Calculated properties

antipolar Pbca ZrO2 (001) slab in vacuum (6 cation layers), (hkl) on the 10.1 × 5.3 × 5.1 Å cell, no adsorbates, 1 Ti replacing Zr per 53 Å² in-plane cell, dopants in the first subsurface cation plane
functional: r²SCAN+rVV10
remark: this method missed its lab check; includes a lasting rearrangement of the host
segregation energy from the film's middle (negative if favorable): -0.190 eV per Ti

unsupported (111) nanosheet comprising 6 cationic layers of orthorhombic Pca21-HfO2, polar axis c, with 1 × (OH⁻ added on the positive face and H⁺ added on the negative face), doped with 1 Ti for Hf per 45 Å² cell, dopants in the outermost cation layer at the polarization's positive face
functional: LDA on r²SCAN+rVV10 geometries
remark: the same calculation in r2SCAN+rVV10 missed its lab check
segregation energy from the film's middle (negative if favorable): -0.350 eV per Ti

m-Hf0.5Zr0.5O2 (001) slab in vacuum (P21/c, 6 cation layers), Hf and Zr in alternate planes, 2×1 cell, bare, doped with 1 Ti for Hf per 53 Å² cell, dopants in the outermost cation layer at the face with the lower vacuum level before doping
functional: r²SCAN+rVV10
remark: this method missed its lab check; includes a lasting rearrangement of the host
segregation energy from the film's middle (negative if favorable): -0.798 eV per Ti